We ran BLYP on YScN<sub>2</sub> [P4/mmm] and found that its theoretical minimum direct band gap is 0.186 eV.
We ran DFT-PBE on a (010)-oriented surface of ordered In<sub>0.6</sub>Al<sub>0.4</sub>P<sub>0.8</sub>Sb<sub>0.2</sub> [Cm] (thickness t = 4.1 Å) and found that its theoretical minimum direct band gap is 1.738 eV.
When the Ga<sub>P</sub> (q = 0) defect in ordered Ga<sub>0.25</sub>Al<sub>0.75</sub>As<sub>0.5</sub>Sb<sub>0.25</sub>P<sub>0.25</sub> [Pm] (32-atom cell, chemical potentials of the pure elements) is calculated with MACE-MPA-0 (machine-learned potential), the defect formation energy is 1.89 eV.
When a free-standing 2D crystal of MnSb<sub>2</sub>F<sub>12</sub> [P-1] (2 ML) is calculated with hybrid DFT (HSE06), the theoretical VBM–CBM gap is 4.47 eV.
When a (100)-oriented surface of ordered TiSi<sub>0.5</sub>Ge<sub>1.5</sub> [C2] (thickness t = 8.6 Å) is calculated with DFT (LDA), the mean density of states in a window of roughly ±0.2 eV centred on E<sub>F</sub> is 0.531 states/eV per atom.
We ran DFT (r2SCAN) on a neutral Al vacancy (site 1 of 5) in InAl5N6 [Cm] (36-atom cell) and found that its total spin moment m<sub>s</sub> of the cell is 3.001 Bohr magnetons.
We ran DFT (LDA) on a neutral Cu interstitial in diamond-cubic Ge [Fd-3m] (32-atom cell, from the pure elements) (remark: doubtful: it includes the strain energy of another functional's geometry) and found that its defect formation energy is 1.51 eV.
We ran DFT-PBEsol on the (110) surface of zinc-blende CuCl [F-43m] (5.6 Å film) and found that its surface energy σ is -0.02 J m⁻².